| Formula | Space group | Case | Theory | Remark | Result |
|---|---|---|---|---|---|
| Si | Fd-3m | under uniaxial tension along [110], all other stress components relaxed | r²SCAN | - | strain energy (at 30% tensile strain) 523.1 meV/atom; strain energy (at 31.2% tensile strain) 549.6 meV/atom; strain energy (at 32.5% tensile strain) 573.6 meV/atom |
| GaP | - | N atom occupying a P lattice site complexed with a P monovacancy, lowest formation energy configuration for each q | HSE06 | not checked against measurements | relaxation volume (charge +3, Fermi level at the valence band top) -0.5 Å³; relaxation volume (charge +3, Fermi level at the conduction band bottom) -10.0 Å³; slope of the formation energy with tensile biaxial strain in the (001) plane (charge +3, Fermi level at the valence band top, minimum over orientations) -41 meV/%; slope of the formation energy with tensile biaxial strain in the (001) plane (charge +3, Fermi level at the valence band top, maximum over orientations) 26 meV/%; slope of the formation energy with tensile strain under uniaxial stress along [110] (charge +3, Fermi level at the valence band top, minimum over orientations) -44 meV/%; slope of the formation energy with tensile strain under uniaxial stress along [110] (charge +3, Fermi level at the valence band top, maximum over orientations) 16 meV/% |